DFT results

Compound  Symmetry  Method  Calculated bandgap energy [eV]
BaScSiH  P-6m2, hexagonal  MS2  0.00